In2B3PSb4 (space group R3m)
functional: PET-OMat-S (machine-learned potential)
remark: without LO-TO splitting
highest optical phonon frequency at Γ: 705 cm-1